Simulation summary

## hexagonal Zr5Pb3S (P63/mcm), point defect B(S), substitution level 1/4
PET-OMat-S (machine-learned potential) results
substitution energy: 1.7 eV